First-principles data

Formula & Symmetry & System & Method & Remark & Result & measured \\
\hline
Ce$_2$NiSi$_3$ & #187 & - & MACE-MPA-0 (machine-learned potential) & - & energy of formation -0.73 eV/atom & - \\
zinc-blende AlAs & F-43m & (110) surface, 6.1 Å film & rSCAN & - & electron affinity 5.05 eV & AlAs (F-43m): electron affinity = 3.5 eV (300 K) \\
hawleyite (CdS) & - & (110) surface, 8.3-Å-thick slab & GGA-PBEsol & - & electron affinity 4.33 eV & CdS (P63mc): electron affinity = 4.6 eV \\
CrSeTe & P3m1 & sheet, 3 layers & GGA-PBEsol & doubtful & work function 5.06 eV & - \\